tungsten disulfide, two-dimensional crystal, -0.5% uniaxial strain along a shortest lattice vector; GFN1-xTB (tight binding) (remark: without LO-TO splitting); top optical phonon 451 cm-1
Ti₃Nb₂CN₄ [R3m]; PET-OMAD-S (machine-learned potential) (remark: without LO-TO splitting); top optical phonon 681 cm-1
InScAl2N4 [P3m1], at 9 GPa; PBE (remark: without LO-TO splitting); top optical phonon 782 cm-1
CuAu-I ordered InGaAs2 [P-4m2], at 4.5 GPa; PET-MAD-S 1.6 (machine-learned potential) (remark: without LO-TO splitting); top optical phonon 258 cm-1
HfNbC₂ [P6̄m2]; MACE-MPA-0 (machine-learned potential) (remark: without LO-TO splitting); top optical phonon 608 cm-1
ordered Ge₀.₄Si₀.₆O₂ [C2]; MACE-MPA-0 (machine-learned potential) (remark: without LO-TO splitting); top optical phonon 1084 cm-1
Sc₂InN₃ [P3̄m1], +2.4% biaxial strain in the (0001) plane; PET-MAD-S 1.6 (machine-learned potential) (remark: without LO-TO splitting); top optical phonon 619 cm-1
Al₃AsSb₂ [P3m1]; PET-OMAD-S (machine-learned potential) (remark: without LO-TO splitting); top optical phonon 348 cm-1
Hg₆SSe₅ [R3]; Stillinger-Weber (force field) (remark: without LO-TO splitting); top optical phonon 328 cm-1
vanadium diselenide, two-dimensional crystal, +0.8% biaxial strain in its plane; PBEsol (remark: not the ground state; without LO-TO splitting); top optical phonon 361 cm-1
Al₂NP [P3m1], -2% biaxial strain in the (0001) plane; r2SCAN (remark: without LO-TO splitting); top optical phonon 666 cm-1
ordered Sb₂Se₀.₅Te₂.₅, two-dimensional crystal, +1% biaxial strain in its plane; PET-MAD-S 1.6 (machine-learned potential) (remark: without LO-TO splitting); top optical phonon 182 cm-1
thallium gallium disulfide, two-dimensional crystal, +1% biaxial strain in its plane; LDA (remark: without LO-TO splitting); top optical phonon 317 cm-1
strontium sulfite [P2₁/m]; PBEsol (remark: without LO-TO splitting); top optical phonon 954 cm-1
In₃ScAl₂N₆ [P31m], -1.6% uniaxial strain along [11-20]; PBE (remark: without LO-TO splitting); top optical phonon 667 cm-1
GaAl₂P₃ [P3m1]; GFN1-xTB (tight binding) (remark: without LO-TO splitting); top optical phonon 390 cm-1
In₂GaP₃ [I4̄m2], -3% biaxial strain in the (110) plane, other dimensions held; PET-MAD-S 1.6 (machine-learned potential) (remark: without LO-TO splitting); top optical phonon 369 cm-1
ordered Ga₀.₅Al₀.₅As [P3m1], -2.4% biaxial strain in the (0001) plane; PET-OMat-S (machine-learned potential) (remark: without LO-TO splitting); top optical phonon 363 cm-1
RbAuSe [Cmcm], +4.5% biaxial strain in the (001) plane; PBEsol (remark: without LO-TO splitting); top optical phonon 237 cm-1
calcium nitride hydride [P3̄m1], +3% shear strain between [11-20] and [1-100]; PW91 (remark: without LO-TO splitting); top optical phonon 752 cm-1
ordered Ba₀.₅Ca₀.₅RuO₃ [P4/mmm]; MACE-MPA-0 (machine-learned potential) (remark: without LO-TO splitting); top optical phonon 688 cm-1
TiSi [Cmmm], -1.5% biaxial strain in the (001) plane; LDA (remark: without LO-TO splitting); top optical phonon 371 cm-1
ZrTa [P3̄m1]; PBE+D3(BJ)-ATM+SOC (remark: without LO-TO splitting); top optical phonon 193 cm-1
boron nitride, two-dimensional crystal, +1% biaxial strain in its plane; r2SCAN (remark: without LO-TO splitting); top optical phonon 1308 cm-1